monoclinic HfO2(-111) hydroxylated to 2.3 bridged and 2.3 terminal OH groups/nm², O atom (bonded to H and O; donating an H bond to O) of intact adsorbed H2O2, adsorbed at an areal density of 0.76/nm²; PBEsol ΔSCF on r²SCAN+rVV10 geometries (remark: its lab check passed, but had no case like this; less sure, as electrons probably drifted into a level that the hole pulls down); core-level O 1s binding energy (from the vacuum level of the adsorbate-free surface, calibrated to one measured line): 538.38 eV; core-level O 1s binding-energy shift (relative to the substrate's own line): 3.04 eV
α-cristobalite SiO2(101) with 4.9 single silanols per nm², surface O atom (bonded to H and Si, and to Ga of the adsorbate; donating an H bond to O; 0.1 Å below the adsorbate-free surface's top heavy atom) beside the adsorbed product of the step O-H* + GaEt3 → O-GaEt2* + C2H6, coverage 0.61 per nm²; PBEsol ΔSCF on r²SCAN+rVV10 geometries (remark: its lab check passed, but had no case like this; the product may have lower forms); core-level O 1s binding energy (from the vacuum level of the adsorbate-free surface, calibrated to one measured line): 538.97 eV; core-level O 1s binding-energy shift (relative to the substrate's own line): 1.03 eV
hydroxylated α-Al2O3 (0001) facet with bridge-bonded OH at a surface concentration of 15.3/nm², surface O atom (bonded to H and 2 Al, and to Mo of the adsorbate; level with the adsorbate-free surface's top heavy atom) beside the adsorbed product of the step O-H* + O-MoF5* → (O)2MoF4* + HF (earlier: MoF6 binds at O-H and loses F as HF), adsorbed at an areal density of 0.73/nm²; r²SCAN ΔSCF on r²SCAN+rVV10 geometries (remark: its lab check passed, but had no case like this; the product may have lower forms); core-level O 1s binding energy (from the vacuum level of the adsorbate-free surface, calibrated to one measured line): 536.35 eV; core-level O 1s binding-energy shift (relative to the substrate's own line): 2.11 eV; initial-state part of the O 1s shift (relative to the substrate's own line): 1.67 eV; final-state (screening) part of the O 1s shift (relative to the substrate's own line): 0.44 eV